r²SCAN gives intermetallic CoNi$_4$Al$_5$ (space group P4/mmm, no. 123) (uniaxial strain ε = +0.5% along [100]) a N(E) within ~0.2 eV of E$_F$ of 0.447 states/eV per atom.